Q: What does r2SCAN meta-GGA give for TmIn in Pm-3m?
A: The 5d-projected local density of states at the Fermi level per eV per thulium atom is 0.64, the 5s-projected local density of states at the Fermi level per eV per indium atom is 0.064 and the 5p-projected local density of states at the Fermi level per eV per indium atom is 0.21.

Q: What does r2SCAN meta-GGA give for Zr2PTe in P6_3/mmc?
A: The 4d-projected local density of states at the Fermi level per eV per zirconium atom is 0.63, the 3p-projected local density of states at the Fermi level per eV per phosphorus atom is 0.052, the 5s-projected local density of states at the Fermi level per eV per tellurium atom is 0.012 and the 5p-projected local density of states at the Fermi level per eV per tellurium atom is 0.11.

Task: estimate the r²SCAN+rVV10 result for NiSBr in Pmmn.
Answer: 3d-projected local density of states at the Fermi level per eV per nickel atom 0.56, 3p-projected local density of states at the Fermi level per eV per sulfur atom 0.61 and 4p-projected local density of states at the Fermi level per eV per bromine atom 0.26

Q: What does r2SCAN meta-GGA give for Hf5Rh4Cu in P4/mmm?
A: The 5d-projected local density of states at the Fermi level per eV per hafnium atom is 0.85, the 4d-projected local density of states at the Fermi level per eV per rhodium atom is 0.54 and the 3d-projected local density of states at the Fermi level per eV per copper atom is 0.23.

Task: estimate the r2SCAN meta-GGA result for Ba2AuGa3Ge4 in P-4m2.
Answer: 5d-projected local density of states at the Fermi level per eV per barium atom 0.20, 5d-projected local density of states at the Fermi level per eV per gold atom 0.087, 4s-projected local density of states at the Fermi level per eV per gallium atom 0.090, 4p-projected local density of states at the Fermi level per eV per gallium atom 0.20, 4s-projected local density of states at the Fermi level per eV per germanium atom 0.059 and 4p-projected local density of states at the Fermi level per eV per germanium atom 0.36

Q: What does r2SCAN meta-GGA give for Sc2HfNbN4 in P2/m?
A: The 3d-projected local density of states at the Fermi level per eV per scandium atom is 0.26, the 5d-projected local density of states at the Fermi level per eV per hafnium atom is 0.36, the 4d-projected local density of states at the Fermi level per eV per niobium atom is 1.17 and the 2p-projected local density of states at the Fermi level per eV per nitrogen atom is 0.12.

Q: What does r2SCAN meta-GGA give for SrCoSn3 in I4mm?
A: The 4d-projected local density of states at the Fermi level per eV per strontium atom is 0.22, the 3d-projected local density of states at the Fermi level per eV per cobalt atom is 0.85, the 5s-projected local density of states at the Fermi level per eV per tin atom is 0.058 and the 5p-projected local density of states at the Fermi level per eV per tin atom is 0.26.

Q: What does r2SCAN meta-GGA give for TaRuB in Pmma?
A: The 5d-projected local density of states at the Fermi level per eV per tantalum atom is 0.63, the 4d-projected local density of states at the Fermi level per eV per ruthenium atom is 0.75 and the 2p-projected local density of states at the Fermi level per eV per boron atom is 0.11.